Simulation summary

## Ca2AsPS6 in R3
rVV10 results
bulk modulus B0: 26 GPa

## V2WSi2 in P4/mbm
HSE06 results
mean density of states in a window of roughly ±0.2 eV centred on EF: 0.492 states/eV per atom

## CdAg2I4 in I-42m
PET-MAD-S 1.6 (machine-learned potential) results
V/N: 38.2 Å³ per atom

## Bi2SnTe in I-42d
LDA results
remark: doubtful: it includes the strain energy of another functional's geometry
formation enthalpy: 0.29 eV per atom

## ZrPt3S4Se4 in P3m1
HSE06+D3(BJ) results
formation enthalpy: -0.72 eV per atom

## SrCa2TeO6 in R-3
MACE-MPA-0+D3(BJ) (machine-learned potential) results
lowest optical-branch frequency at the BZ center (negative for an imaginary mode): 139.6 cm^-1

## Ta2WC2Si in I4mm
rev-vdW-DF2 results
remark: doubtful: it includes the strain energy of another functional's geometry
formation enthalpy: -0.22 eV per atom

## delafossite AgAlO2 in R-3m, +0.8% biaxial strain in the (0001) plane
r²SCAN results
lowest optical-branch frequency at the BZ center (negative for an imaginary mode): 98.17 cm^-1
mean κ_lat (T = 300 K): 40.27 W/m·K
in-plane (⊥ c) lattice thermal conductivity at 300 K: 41.90 W/m·K
c-axis lattice thermal conductivity at 300 K: 37.02 W/m·K
mean κ_lat of the monoisotopic crystal at T = 300 K: 40.75 W/m·K

## MgScPtAu in F-43m
PET-MAD-S 1.6 (machine-learned potential) results
bulk modulus B0: 100 GPa

## BaRh2Sb2 in I4/mmm
PET-OMat-S (machine-learned potential) results
formation enthalpy: -0.67 eV per atom

## keutschite (AgCu2AsS4)
PET-OMAD-S (machine-learned potential) results
formation enthalpy: -0.19 eV per atom

## Hf2PdN in P63/mmc
PET-MAD-S 1.6 (machine-learned potential) results
elastic stiffness c44: 54.91 GPa
Poisson's ratio from the Hill-averaged bulk and shear moduli: 0.330
polycrystalline P-wave velocity: 4.515 km s⁻¹
isotropic aggregate VS: 2.272 km s⁻¹
elastic Debye temperature θD: 306.6 K

## SrMg2As2O8 in R-3
r2SCAN+D3(BJ) results
V/N: 11.9 Å³ per atom

## CaAl2O4 (monocalcium aluminate) in P21/m
rMS-RPBEl results
formation enthalpy: -2.92 eV per atom
experimental value: CaAl2O4 (orthorhombic): formation enthalpy -2326 kJ/mol

## Mn2IrGe in P4/mmm
PBEsol results
elastic stiffness c12: 198.7 GPa
elastic stiffness c13: 161.6 GPa
elastic stiffness c33: 349.2 GPa
elastic stiffness c44: 125.0 GPa
maximum spin magnetic moment on a single atom: 2.454 μB
Poisson's ratio from the Hill-averaged bulk and shear moduli: 0.303

## Ag5Si in P-62m
PBEsol results
formation enthalpy: 0.08 eV per atom

## Zr3Ga5 in Pmmm, on the lattice of Ti3Ga5
PET-MAD-S 1.6 (machine-learned potential) results
lowest optical-branch frequency at the BZ center (negative for an imaginary mode): 111.7 cm^-1

## CaCd2Ga2N4 in Cm, on the lattice of CaMg2Ga2N4
r²SCAN results
remark: doubtful
average ε∞: 6.943
directionally averaged long-wavelength refractive index: 2.635

## Ti3WN2 in Imma
HSE06 results
formation enthalpy: -1.09 eV per atom

## V3Al in Pm-3n, +0.75% uniaxial strain along [110]
LDA results
magnetic moment: 0.00 Bohr magnetons per atom

## Au2CdSiSeTe3 in Cm
HSE06 results
effective mass of electrons: 0.06 m_e

## Sr2CuZn in R3m
optPBE-vdW results
mean density of states in a window of roughly ±0.2 eV centred on EF: 0.680 states/eV per atom
average Fermi velocity: 4.922 10⁵ m/s

## Ca2SnS3 in P-3m1
HSE06 results
effective mass of electrons: 0.33 m_e

## AlB3As4 in R3m, at 20 GPa
GFN1-xTB (tight binding) results
lowest optical-branch frequency at the BZ center (negative for an imaginary mode): -70.35 cm^-1

## pseudowollastonite-type strontium metasilicate, +3.6% biaxial strain in the (001) plane, other dimensions held
PBEsol results
lowest optical-branch frequency at the BZ center (negative for an imaginary mode): 72.59 cm^-1
average ε∞: 2.744
directionally averaged long-wavelength refractive index: 1.657
experimental value: unstrained SrSiO3 (C2/c): refractive index 1.599 (at 589 nm, least principal value)

## Mo2SiGe in Cmmm, on the lattice of Ti2SiGe
r2SCAN+rVV10 results
mean density of states in a window of roughly ±0.2 eV centred on EF: 0.844 states/eV per atom
average Fermi velocity: 4.848 10⁵ m/s

## HgIn4As4Se in R3m
PET-OMat-S (machine-learned potential) results
remark: without LO-TO splitting
highest optical phonon frequency at Γ: 208 cm^-1

## Y2AsN in P4/mmm, at 5 GPa
MACE-MPA-0 (machine-learned potential) results
V/N: 19.2 Å³ per atom

## Mg2Pt in I4/mcm, on the lattice of Mg2Ni
r²SCAN results
ρ(300 K): 9.2 micro-ohm cm

## ScRhCuMg in F-43m
LDA results
mean density of states in a window of roughly ±0.2 eV centred on EF: 0.625 states/eV per atom
average Fermi velocity: 4.938 10⁵ m/s

## MgScCu3Ag in R3m
PBEsol results
formation enthalpy: -0.19 eV per atom

## AgSiF6 in P-1
HSE06 results
mean density of states in a window of roughly ±0.2 eV centred on EF: 0.477 states/eV per atom